When Fe3GeTe2 (P63/mmc) is calculated with PBEsol+DMFT, the calculated band gap Eg is 0.0 eV.